Calculated properties

crystal & space group & functional & result \\
\hline
C1 Rh1 Ru2 Y1 & P4/mmm & r2SCAN & shear modulus 124 GPa; E-modulus 315 GPa; Poisson ratio (ν) 0.27; mass per unit volume 9.51 g/cc; B 226 GPa; universal elastic anisotropy index 0.08 \\
Ac4 Fe1 Ni3 O12 & P1̄ & r2SCAN+U & Bader volume averaged over Ni sites 7.3 Å^3; Bader volume averaged over Fe sites 6.7 Å^3; Bader volume averaged over Ac sites 19.5 Å^3; Bader volume averaged over O sites 11.3 Å^3 \\